NbPtGe (Pnma), (001) surface, 15.0 Å film / DFT (PBEsol) / DOS near E_F (about ±0.2 eV) 0.626 states/eV per atom
Hf4RhCu (P4/mmm), (110) surface, 9.0 Å film / DFT (PBEsol) / DOS near E_F (about ±0.2 eV) 0.812 states/eV per atom